Compound  Symmetry  Case  Functional  Remark  Result  observed
InGaSe3  P21/m  -  PET-OMAD-S+D3(BJ) (machine-learned potential)  -  lowest zone-center optical phonon frequency (negative if imaginary) 30.45 cm-1  -
ErVO4  I41/a  (001) surface, 5.5 Å film  DFT-r2SCAN  -  net spin moment 0.5 μ_B/atom  -
monoclinic CdZn3S3Se  Cm  -  PET-OMat-S (machine-learned potential)  -  lowest zone-center optical phonon frequency (negative if imaginary) 52.53 cm-1  -
In3AlN4  Amm2  neutral N vacancy (next to 2 Al and 2 In), 32-atom cell, from the pure elements  AM05  doubtful: it includes the strain energy of another functional's geometry  defect formation enthalpy ΔH_f 2.8 eV  -
hexagonal Co3PdNi2  P-6m2  -  BEEF-vdW  -  DOS within ~0.4 eV of E_F 1.160 states/eV per atom; spin polarization near the Fermi level -73.04 %; largest single-site spin moment (m_max) 1.782 Bohr magnetons  -
rhombohedral In6WO12  R-3  O-site N (4-fold site), 8.33% N  DFT-r2SCAN  doubtful  largest single-site spin moment (m_max) 0.578 Bohr magnetons  -
tetragonal strontium tungstate (SrWO4)  I41/amd  -  DFT-PBEsol  -  calculated band-gap energy 4.5 eV  -
tetragonal Ta4AlGe  I422  -  DFT-PBEsol  -  DOS within ~0.2 eV of E_F 0.603 states/eV per atom; G_H 112.2 GPa; VRH Young's modulus 284.4 GPa; elastic constant C11 307.0 GPa; elastic constant C12 171.7 GPa; elastic constant C13 132.9 GPa  -
chalcopyrite CdSiAs2  I-42d  -  DFT-PBEsol  -  calculated maximum bandgap in the neighbourhood of the Fermi energy 0.583 eV; calculated electronic gap between occupied and empty levels 0.583 eV  band gap = 1.6 eV (chalcopyrite, 298 K)
cubic NH4At  P-43m  N-site As, 1 in 8  SOGGA  doubtful: it includes the strain energy of another functional's geometry  substitution energy 3.4 eV  -
tetragonal MgLa2Pt3Zn4  P-4m2  neutral native Zn interstitial, 30-atom cell  r²SCAN+SOC  -  DOS within ~0.4 eV of E_F 0.486 states/eV per atom  -
cubic Cu3CaYS4  P-43m  -  DFT-r2SCAN  -  hole eff. mass (directional harmonic avg.) 1.179 m₀  -
ScTi3In3  P63/m  (10-11) surface, 7.8 Å film  r²SCAN+D3(BJ)-ATM  -  calculated band-gap energy 0.0 eV  -
cubic MgZnPt6  Fm-3m  -  DFT (LDA)  -  calculated band-gap energy 0.0 eV  -
Sc2Te3  Fddd  (001) surface, 12.2 Å film  DFT-HSE06  -  calculated E_g (direct) 1.363 eV  -
Na3LiC2O6  P-6m2  -  DFT-HSE06  -  volume per atom 12 Å³/atom  -
rhombohedral Si2GeSn  R3m  Sn-site Bi (site 1 of 2), 1 in 8  PET-MAD-S 1.6 (machine-learned potential)  -  substitution energy 0.9 eV  -
monoclinic ZrTiSe4  P2/m  Ti-site W, 1 in 4  r²SCAN+rVV10  -  substitution energy 3.5 eV  -
trigonal InSn2Te3  P-3m1  (11-20) surface plane, 6.6 Å film  MS1  doubtful: it includes the strain energy of another functional's geometry  E_surf 0.3 J/m2  -
rhombohedral FePd3  R-3m  (11-20) surface plane, 5.4 Å film  r²SCAN+rVV10  -  DOS within ~0.2 eV of E_F 0.886 states/eV per atom; spin polarization near the Fermi level -49.77 %; largest single-site spin moment (m_max) 3.432 Bohr magnetons  -
V5S4  I4/m  (101) surface, 8.8 Å film  DFT-HSE06  -  DOS within ~0.2 eV of E_F 0.359 states/eV per atom  -
hexagonal Sc4ZnC2Bi  P-6m2  Sc-site W (site 2 of 2), 1 in 16  WC  -  DOS within ~0.4 eV of E_F 0.585 states/eV per atom  -
tetragonal Cr4Fe5  I4/mmm  (110) surface plane, 11.8 Å film  DFT-r2SCAN  -  mean NN distance 2.381 Å; film thickness t from the outermost nuclear positions 10.05 Å; min. internuclear distance 2.182 Å  -
monoclinic Mg7In  C2/m  neutral In vacancy, 32-atom cell  DFT-PBEsol  -  DOS within ~0.4 eV of E_F 0.441 states/eV per atom  -